Simulation summary

compound & system & functional & remark & nuclear quadrupole coupling constant C_Q of ¹⁷O [MHz] \\
\hline
low-density amorphous structure of InGaZnO4 at 5.53 grams per cubic centimetre & O atom (bonded to 2 In and 1 Zn; 3.47 Å from the defect) at an O vacancy (charge 0; the missing O was bonded to 3 In and 1 Ga; nearest metals In at 1.5 Å, Ga at 1.8 Å, In at 2.6 Å, In at 2.7 Å and Ga at 3.2 Å) & HSE06 on r2SCAN geometries & such values missed their lab check; a learned potential made the glass; includes a lasting rearrangement of the glass & 5.28 \\